compound & theory & theoretical band gap [eV] & measured \\
\hline
3R-tungsten(IV) sulfide & LDA+SOC & 0.7 & optical gap = 2.07 eV (3R) \\